Compound & Space group & Case & Method & Remark & Result \\
\hline
cation-codoped polar orthorhombic Hf0.5Zr0.5O2 containing Sr (6.25% of cation sites) and W (6.25% of cation sites) & - & cell relaxed to zero stress, single Hf14Zr14Sr2W2O64 SQS, all units switched together through Pbcm, oxygen penetrating the cation planes & r2SCAN+rVV10 & - & volume per cation site (at the transition state) 33.30 Å³; calculated band gap (at the transition state) 2.83 eV \\
gas-phase protolysis YCp3 + CH3OH → Y(CH3O)Cp2 + CpH & - & - & PBE0-D3(BJ)//ωB97X-D3(BJ) & the same calculation in ωB97M-V missed its lab check on activation energies; the saddle lies below the separated products & activation enthalpy at 298 K (from separated reactants, singlet path) -4.2 kJ/mol \\
alpha-quartz GeO2 & - & Y_{Ge}-V_{O} associate, charge 0, spin 1/2, about C1 symmetry, nucleus: O with 2 Ge at 1.79 to 1.82 Å and 1 Y at 2.62 Å, part of the defect, 1.82 Å from the atom with the most spin & PBEsol on HSE06 geometries & this charge is never the stable one & isotropic ¹⁷O hyperfine coupling a -53.8 MHz; axial ¹⁷O hyperfine coupling b (A∥ = a + 2b) -20.0 MHz; quadrupole coupling eQVzz/h of ¹⁷O 6.68 MHz; net spin on the atom (in its Voronoi cell) 0.127 electrons \\
the reaction Ni(CH2CHCH2)2* → Ni(CH2CHCH2)(CH2CCH2)* + H* on Si-terminated NiSi2(111) precovered with 7.8 Cl per nm² & - & 1.15 nm² cell & harmonic transition-state theory on r2SCAN+rVV10//rev-vdW-DF2 & the same calculation in rev-vdW-DF2 missed its lab check on clean surfaces' barriers; the surface itself rearranges; the layer rearranges into a higher form than its reference, and a lower one may exist; may be too fast, as any rise to the separated fragments isn't counted & log10 of the reaction probability per collision from the gas (300 °C, if the layer doesn't block it) -21.0 \\
sapphire (Al2O3) & - & Hf_{Al}-V_{O} associate, charge 0, spin 1/2, about C1 symmetry, nucleus: O with 4 Al at 1.86 to 2.02 Å, 3.01 Å from the atom with the most spin & hybrid DFT (HSE06) & - & isotropic ¹⁷O hyperfine coupling a -30.6 MHz; axial ¹⁷O hyperfine coupling b (A∥ = a + 2b) -3.78 MHz; quadrupole coupling eQVzz/h of ¹⁷O 2.60 MHz; field-gradient asymmetry η 0.36; net spin on the atom (in its Voronoi cell) 0.029 electrons; net s spin on the atom (in its PAW sphere) 0.003 electrons \\
(0001)-oriented β-Si3N4 with 6.0 OH and 6.0 NH surface species per nm² & - & band of the Si-O stretch of OH bonded to Si (3 modes per cell) at the reacting site after the step O-H* + Hf(NMe2)4 → O-Hf(NMe2)3* + HNMe2, lateral cell size 1.5 nm² & rev-vdW-DF2 & not checked against measurements; the product may have lower forms & infrared intensity (per cell, field normal to the surface) 42 km/mol \\
NO on the bare (111) surface of bixbyite In2O3 & - & associative (non-dissociative) adsorption at 0.56 nm⁻² & r2SCAN+rVV10 & a self-trapped state could be lower; the gap nearly closes, so it's sensitive to the cell and method & net Bader charge on the adsorbate 0.01 e; vacuum level shift on adsorption -0.18 eV; magnitude of the adsorbate's Hirshfeld spin moment 0.00 μB \\
C(100)-(2×1):H diamond, singly H-terminated dimer atoms & - & etch step (*C)2(*CH)CH + Cl(g) → (*C)2(*CH)C• + HCl(g) (Cl• taking H), lateral cell area of 1.01 nm² & HSE06-D3(BJ)//r2SCAN+rVV10 & not checked against measurements; without the halogen atom's spin-orbit coupling & reaction energy (from the separated reactants to the separated products) 0.09 eV \\
amorphous multicomponent oxide with In, Ga and Zn cations in a mole ratio of 1:1:4 & - & O atom (neighbours Zn at 1.88 Å (which has 4 O), Zn at 1.92 Å (4 O), In at 2.27 Å (6 O), Zn at 2.47 Å (4 O); 2.57 Å from the defect) at an O vacancy with one H 2.9 Å away (charge -1; as H on metal; the missing O was bonded to 4 Zn; the metals nearest to the vacant site are Zn at 1.1 Å, Zn at 1.6 Å, Zn at 2.2 Å, Zn at 3.2 Å and Zn at 3.3 Å) & LAK on r2SCAN geometries & such values missed their lab check; a learned potential made the glass; metals trap two of the electrons, and in HSE06 such forms are almost never as stable as charge +1; includes a lasting rearrangement of the glass & quadrupole coupling C_Q of ¹⁷O -1.06 MHz; field-gradient asymmetry η 0.41 \\
SnCo & P6/mmm, hexagonal & 1/3[11-20](0001) slip, cut between adjacent atomic planes with a spacing of 2.10 Å & DFT (r2SCAN) & - & slip vector length 5.239 Å \\
clean Pd(111) single-crystal surface & - & ordered monolayer of the amine C10H6F17N (R-NH2 → RNH2*, R = 1H,1H,2H,2H-perfluorodecyl), 3.05 molecules/nm², 1 per cell & rev-vdW-DF2 & this kind of calculation missed its lab check; r2SCAN+rVV10's magnetism here may be an artefact; such changes were mostly too negative & change in work function on coating -1.00 eV \\
decomposition of CoCl2* to CoCl* + Cl* over Al/Co-terminated CoAl(110) in the presence of preadsorbed atomic hydrogen (6.6 atoms/nm²) & - & simulation cell of 0.91 nm² in the surface plane & RPBE//rev-vdW-DF2 & the saddle is mainly another motion than the bond's breaking; the top lies below the separated reactants or products & activation barrier from the adsorbed reactant -0.12 eV; reverse activation barrier from the separately adsorbed products 0.54 eV; energy of the transition state relative to the gas-phase reactant -1.76 eV \\